Computed values

Calculations on the Ru-on-Al substitutional defect at a CsCl-type NiAl Σ5 (310)[001] symmetric tilt CSL boundary (solute coverage 1.29 atoms/nm²) with RPBE (remark: not checked against measurements) yield an energy of segregation from the same kind of site in bulk NiAl to the most stable site (negative if bound) of -0.57 eV.